r2SCAN with spin–orbit coupling predicts that valence-band holes in tetragonal mercury zinc sulfide (HgZnS₂) (#115) (remark: The undoped crystal's own electrons and holes change the coefficient by 10 μV/K or more up to 10¹⁸ per cm³ at 900 K, and the second set's often at heavier doping and lower temperature too. Those values hang on the gap, and on giving electrons and holes the same relaxation time. r2SCAN usually makes a gap too narrow. HSE06 gives these bands a gap of 1.54 eV) has a Seebeck coefficient at 900 K (doping 1e+18 per cm³) of 598 μV/K, a Seebeck coefficient at 900 K (doping 1e+19 per cm³) of 498 μV/K, a Seebeck coefficient at 900 K (doping 1e+20 per cm³) of 307 μV/K and a Seebeck coefficient at 900 K (doping 1e+21 per cm³) of 148 μV/K.